RbScO2 in P4/nmm, at 3 GPa by SevenNet-0 (machine-learned potential) → enthalpy relative to the P63/mmc structure 44.52 meV/atom